First-principles data

1. bare (100) face of TiN, reaction RuCp2 → C10H9Ru* + H* (by C-H scission, with the H going to the surface's N; RuCp2 = bis(cyclopentadienyl)ruthenium) at a full inhibitor layer of 3-hexyne (bound by hexyne → C6H9* + ½ H2; 2.8 per nm²), less one molecule per cell,, 1.78 nm² cell: r²SCAN+rVV10 (remark: not checked against measurements) apparent activation energy relative to the separated reactants 0.47 eV, energy barrier with respect to the adsorbed state 1.40 eV, inhibitor-induced shift in transition-state energy (inhibited minus uninhibited surface, each at its best site) 0.23 eV, adsorbed-product state energy with respect to the isolated reactants 0.31 eV
2. substrate-free HfO2 film with a thickness of 6 cation layers, cut parallel to the (001) plane of the polar Pca21 crystal, polar axis c, 1×2 cell, with 2 × (OH⁻ added on the positive face and H⁺ added on the negative face), doped with 1 Al for Hf and 1 F for O per 52 Å² cell, dopants in the outermost cation layer at the polarization's negative face: r²SCAN+rVV10 (remark: this method missed its lab check) Al segregation energy with respect to the middle of the slab (negative values favor segregation) -1.666 eV per Al
3. 6R-CaSi2 (space group R-3m): LAK (remark: not checked against measurements) (ρ₀λ)_a, constant mean free path 43.2 ×10⁻¹⁶ Ω m², ρλ along the c axis at constant λ 89.9 ×10⁻¹⁶ Ω m², orientation-averaged ρ₀λ figure of merit in the constant-mean-free-path approximation 52.2 ×10⁻¹⁶ Ω m²
4. a-In–Ga–Zn–O with cation ratio In:Ga:Zn = 1:2:1, O atom (bonded to 3 Ga; to 1 In and 2 Ga without the defect; 3.93 Å from the defect) at an O vacancy (charge 0; the missing O was bonded to 3 In and 1 Ga; nearest metals In at 1.3 Å, Ga at 2.0 Å, In at 2.4 Å, In at 2.5 Å and Zn at 3.1 Å): DFT-r2SCAN (remark: not checked against measurements; a learned potential made the glass; with the core hole its sign may differ) initial-state O 1s core-level binding energy shift relative to the O average in the defect-free film 0.02 eV, O 1s binding energy shift in the initial-state approximation, relative to the same atom without the defect -0.17 eV
5. reaction LaCl2(NCO)(g) + e⁻ → LaCl(NCO)(g) + Cl⁻(g): ωB97M-V//ωB97X-D3(BJ) (remark: not checked against measurements) thermochemical threshold at 0 K 1.82 eV
6. InAs (F-43m) with C on 3.12% of the As sites (5.6×10²⁰ cm⁻³), periodic array of neutral dopants, at the undoped r2SCAN+rVV10 lattice, no spin-orbit coupling: DFT-r2SCAN (remark: the same calculation in HSE06 missed its lab check) calculated ΔEg on doping (host-like band edges) -0.086 eV
7. pristine α-Al2O3(0001), ordered monolayer of the phosphonic acid C8H19O3P (R-PO(OH)2 → RPO3H* + H*, R = octyl, H* on a surface anion), 3.41 molecules per nm², 2 per cell: r²SCAN+rVV10 on rev-vdW-DF2 geometries (remark: not checked against measurements; protons moved, so the layer isn't quite the equation's product; includes a rearrangement of the surface) average reaction energy per adsorbate (uncoated surface and gas as reference, negative = favourable) -4.32 eV
8. monoclinic ZrO2 (space group P21/c, No. 14), Cl_O–N_O complex, charge +3, at a 3-fold site of O, C1 symmetry, local vibrational mode: the only one, mainly a stretch of O-N: DFT-r2SCAN (remark: its lab check passed, but had no case like this) harmonic vibrational frequency 1010 cm⁻¹, harmonic vibrational frequency with the defect's ¹⁴N replaced by ¹⁵N 991 cm⁻¹, harmonic wavenumber after ¹⁶O → ¹⁸O isotopic substitution of one oxygen atom 1.38 Å from the defect's nitrogen 985 cm⁻¹
9. reaction AlH(acac)* → Al(acac)* + H* on Ru(0001), acac: acetylacetonate: harmonic transition-state theory on RPBE//rev-vdW-DF2 log10 of the rate constant of the forward reaction in s⁻¹ at 200 °C 1.9, log10 of the rate constant of the forward reaction in s⁻¹ at 300 °C 3.5, log10 of the rate constant of the forward reaction in s⁻¹ at 400 °C 4.7, 300 °C reverse rate constant per site at unit coverages, log10(k/s⁻¹) 13.1
10. pristine Mo(110), surface Mo atom (bonded to 10 Mo, and to Cl of the adsorbate; level with the adsorbate-free surface's top heavy atom; one of 2 alike) beside intact adsorbed AlCl3, coverage 0.89 per nm²: PBEsol ΔSCF on r²SCAN+rVV10 geometries (remark: its lab check passed, but had no case like this; at best metastable, as a reacted form is lower) Mo 3d5/2 BE (vs. EF, one-point calibration to experiment) 227.74 eV, Mo 3d5/2 binding energy shift relative to the substrate peak -0.15 eV
11. gas-phase dissociation Zr(SH)2⁻ → Zr(SH)⁻ (rearranged) + SH: ωB97M-V//ωB97X-D3(BJ) (remark: not checked against measurements; spin-contaminated) ΔE of dissociation at 0 K 2.94 eV
12. monoclinic (P21/c) ZrO2 with Mg on 3.12% of the cation sites and compensating vacancies on 1.56% of the O sites, clamped to the polar phase's (111) plane at -1% biaxial strain, in its own lowest orientation, one quasi-random Zr31MgO63 cell: r²SCAN+rVV10 (remark: the monoclinic phase is strongly distorted) average Z*_Born(Mg) 2.28 e, average Z*_Born(Zr) 5.30 e, average Z*_Born(O) -2.65 e
13. N vacancy near the interface of Si3N4 on the polar faces of GaN, 3.9 Å into the GaN from interface 1, the Ga face, (0001), of GaN against Si3N4, at a site bonded to 4 Ga: DFT-HSE06 (remark: one site in one model; this method missed its lab check; includes rebonding) defect level above the GaN VBM for a change of charge from 0 to -1 with atoms frozen in the initial-state geometry 3.82 eV, lattice relaxation energy following the vertical 0 → -1 transition 0.72 eV, defect level above the GaN VBM for a change of charge from -1 to 0 with atoms frozen in the initial-state geometry 2.32 eV, lattice relaxation energy following the vertical -1 → 0 transition 0.78 eV, configuration coordinate displacement ΔQ for the 0/-1 transition 3.9 amu^½ Å
14. amorphous InGaZnO4 quenched at 270 K/ps, In atom (bonded to 6 O; 3.04 Å from the defect) at interstitial H (charge -1; as a hydroxyl; nearest metals Ga at 2.3 Å, Ga at 2.6 Å, In at 2.9 Å, Ga at 2.9 Å and Zn at 3.0 Å): LAK on r²SCAN geometries (remark: such values missed their lab check, which had only other elements; a learned potential made the glass; metals trap two of the electrons, and in HSE06 such forms are almost never as stable as charge +1; includes a lasting rearrangement of the glass) ¹¹⁵In quadrupolar coupling constant C_Q 167 MHz
15. diamond cubic Si (space group Fd-3m, No. 227), B_Si–Mn_i complex, in its lowest form at each charge: DFT-r2SCAN defect relaxation volume in charge state +1 at EF = E_VBM -8.2 Å^3, relaxation volume at charge +1, Fermi level at the bottom of the conduction band -11.0 Å^3, rate of change of the formation energy with equibiaxial tensile strain in (001), charge +1, Fermi level at the top of the valence band 63 meV/%, dE_f/dε for uniaxial stress ∥ [110] (ε > 0 in tension, q = +1, EF = E_VBM, min. over orientations) 18 meV/%, formation energy change per unit tensile strain under [110] uniaxial stress, highest value over orientations, q = +1, EF at the valence band maximum 40 meV/%
16. wurtzite GaN (space group P63mc), interstitial W, net spin 0 μB at charge +4 and 1 μB at charge +3, in a metastable form at charge +4: HISS (remark: this method missed its lab check) trap level Et − Ev (+4/+3) 1.17 eV, trap depth Ec − Et (+4/+3) 2.89 eV
17. vitreous Ta2O5, reaction Ta-O + H2O → Ta-OH + H-O of one molecule with one Ta-O bond, lowest found in a search over such bonds: r²SCAN on r²SCAN+rVV10 geometries (remark: the same calculation in r2SCAN+rVV10 missed its lab check on reaction energies; a learned potential made the glass; the search is unsure in glasses with a metal; the attacked bond doesn't fully break) reaction energy ΔE referenced to the isolated molecule and the bare glass, negative if favorable -1.09 eV
18. the reaction Ta((CH3)3CNH)(NH)* → Ta((CH3)3CN)(NH)* + H* on N-terminated ε-TaN(10-11): rev-vdW-DF2 breaking N-H bond distance at the TS 1.38 Å, TS imaginary mode frequency with a frozen slab (absolute value) 1104 cm⁻¹, net atomic Bader charges summed over the adsorbate in the transition state 0.01 e, zero-point energy correction to the forward activation energy -0.17 eV
19. near-interface O vacancy in SiO2/4H-SiC(1-100), 3.2 Å into the amorphous SiO2 from interface 2, at a site bonded to 2 Si: TASK (remark: one site in one model; not converged with the cell's size; the same calculation in HSE06 missed its lab check) U_eff (q = +1) -1.17 eV
20. MoI4 (space group Cmc21): r²SCAN+rVV10//rev-vdW-DF2 (remark: not checked against measurements; open d shells are described poorly without a U) ΔHf (from solid Mo and I₂ gas) -0.56 eV atom⁻¹
21. a-In–Ga–Zn–O with cation ratio In:Ga:Zn = 3:2:1, O atom (bonded to 1 In, 1 Ga and 2 Zn; 2.99 Å from the defect) at an O vacancy holding one H (charge -1; as H on metal; the missing O was bonded to 2 In and 2 Ga; nearest metals Ga at 2.0 Å, In at 2.1 Å, In at 2.2 Å, Ga at 2.2 Å and In at 3.5 Å): DFT-r2SCAN (remark: not checked against measurements; a learned potential made the glass; metals trap two of the electrons, and in HSE06 such forms are almost never as stable as charge +1; without the cell's charged background, about 0.2 eV higher per unit of positive charge; with the core hole its sign may differ) initial-state O 1s core-level binding energy shift relative to the O average in the defect-free film 0.13 eV, O 1s binding energy shift in the initial-state approximation, relative to the same atom without the defect 0.02 eV
22. Ga-substituted Al0.83Sc0.17N in the rocksalt structure (Ga cation-site fraction 33.3%), stress-free, one quasi-random Al24Ga16Sc8N48 cell: r²SCAN+rVV10 effective coordination number of nitrogen 5.9, mean bond length around N 2.084 Å
23. HfO2 (space group Pca21), vacancy of Hf, net spin 1 μB at charge -1 and 0 μB at charge -2: DFT-HSE06 trap level Et − Ev (-1/-2) 1.89 eV, trap depth Ec − Et (-1/-2) 4.19 eV
24. reaction Al(CH3CH(CH2)CH3)(iPr-amd)* → Al(iPr-amd)* + CH3CH(CH2)CH3* on Al-terminated θ-CuAl2(001), iPr-amd: N,N'-diisopropylacetamidinate: optB88-vdW//rev-vdW-DF2 (remark: the same calculation in rev-vdW-DF2 missed its lab check; the saddle has no imaginary mode on a rigid slab) barrier height from the adsorbed reactant to the transition state 0.95 eV